Computed values

reaction Ru(dmpd)2(g) + 39 O3(g) → Ru(s) + 14 CO2(g) + 39 O2(g) + 11 H2O(g), dmpd: 2,4-dimethylpentadienyl / optB88-vdW//rev-vdW-DF2 (remark: this method missed its lab check, putting depositions too far uphill) / ΔE_rxn (electronic): -133.95 eV / Δ_rG at 200 °C, p_i = 1 bar for every gas: -150.04 eV / Δ_rG at 300 °C, p_i = 1 bar for every gas: -153.53 eV / Δ_rG at 400 °C, p_i = 1 bar for every gas: -156.93 eV
reaction MoH2Cp2(g) → Mo(s) + 5 C2H2(g) + H2(g) / r2SCAN+rVV10//rev-vdW-DF2 (remark: this method missed its lab check, putting depositions too far uphill) / ΔE_rxn (electronic): 11.37 eV / Δ_rG at 200 °C, p_i = 1 bar for every gas: 6.93 eV / Δ_rG at 300 °C, p_i = 1 bar for every gas: 6.11 eV / Δ_rG at 400 °C, p_i = 1 bar for every gas: 5.27 eV